Q: What does LDA give for Ag2 Al1 B1 Se3 Te1 (P1) (remark: doubtful: it includes the strain energy of another functional's geometry)?
A: The energy of mixing from Ag2AlBSe4 and Ag2AlBTe4 in the I-4 structure is 8.629 meV/atom.